{"compound": "Ca4O3S", "space_group": "I-42m", "system": "at 12 GPa", "method": "BEEF-vdW", "computed E_g^dir [eV]": 3.972}